Simulation summary

When Pb substituting for Cd (site 4 of 4) in MgCd4S3Se2 [Cm] (1 in 16) is calculated with HSE, the calculated widest DOS gap near the Fermi level E_F is 1.744 eV and the calculated electronic gap between occupied and empty levels is 1.744 eV.

When SrRh2SiGe [P4/nmm] is calculated with HSE (remark: doubtful: it includes the strain energy of another functional's geometry), the ΔH_f is -0.90 eV per atom.

We ran r²SCAN on neutral N at an interstitial site (N_i) in cubic strontium lanthanum iron oxide (Sr3LaFe4O12) [Im-3m] (40-atom cell) (remark: doubtful) and found that its total spin moment m_s of the cell is 30.44 Bohr magnetons.

When tetragonal Ti4MnIr intermetallic [P4/mmm] is calculated with HSE, the calculated bandgap is 0.00 eV.